{"formula": "rock-salt NbN (100) on Ba2ZrS4 (001)", "xc": "r²SCAN+rVV10", "remark": "this method failed a lab check: work of separation", "ideal work of separation [J/m2]": 0.960}
{"formula": "TaO2 (100) on Ba2ZnO3 (001), fit 2", "xc": "r²SCAN+rVV10", "remark": "this method failed a lab check: work of separation", "ideal work of separation [J/m2]": 1.81}
{"formula": "ScSe (100) on LaN (100)", "xc": "r²SCAN+rVV10", "remark": "this method failed a lab check: work of separation", "ideal work of separation [J/m2]": 1.96}
{"formula": "Pt (111) on Mg (10-11), fit 3", "xc": "r²SCAN+rVV10", "ideal work of separation [J/m2]": 3.97, "minimum distance across the interface d_min [angstrom]": 2.52, "work function difference (Pt minus Mg) [eV]": 1.97}
{"formula": "SrMg (110) on La2Hf2O7 (110)", "xc": "r²SCAN+rVV10", "remark": "this method failed a lab check: work of separation", "ideal work of separation [J/m2]": 0.976}
{"formula": "I41md NbP(103) on I41md TaP(103)", "xc": "r²SCAN+rVV10", "ideal work of separation [J/m2]": 2.69, "minimum distance across the interface d_min [angstrom]": 2.55, "work function difference (NbP minus TaP) [eV]": 0.0228}
{"formula": "RuAl (110)/CaF2 (111) interface", "xc": "r²SCAN+rVV10", "remark": "this method failed a lab check: a work of adhesion's change between two substrates", "ideal work of separation [J/m2]": 0.450, "work of adhesion W_ad (at most 2γ_metal) [J/m2]": 0.450, "contact angle [degrees]": 146}
{"formula": "Immm Rb2PtS2(011) on P-3m1 La2O3(01-11), fit 2", "xc": "r²SCAN+rVV10", "ideal work of separation [J/m2]": 0.399, "minimum distance across the interface d_min [angstrom]": 2.74, "interfacial dipole [eV]": -0.739}
{"formula": "bixbyite-type Pr2O3 (110) on InP (110)", "xc": "r²SCAN+rVV10", "ideal work of separation [J/m2]": 1.37, "minimum distance across the interface d_min [angstrom]": 2.11, "interfacial dipole [eV]": -2.52}
{"formula": "ZrNi3 (10-11) on HoRh (110)", "xc": "r²SCAN+rVV10", "ideal work of separation [J/m2]": 3.61, "minimum distance across the interface d_min [angstrom]": 2.46, "work function difference (ZrNi3 minus HoRh) [eV]": 0.648}
{"formula": "CaSb2O6 (10-11) on AgCl (100)", "xc": "r²SCAN+rVV10", "ideal work of separation [J/m2]": 0.613, "minimum distance across the interface d_min [angstrom]": 2.24, "interfacial dipole [eV]": 0.249}
{"formula": "hexagonal MoS2 (0001) on MnO2 (110)", "xc": "r²SCAN+rVV10", "ideal work of separation [J/m2]": 0.435, "minimum distance across the interface d_min [angstrom]": 3.01, "interfacial dipole [eV]": -1.68}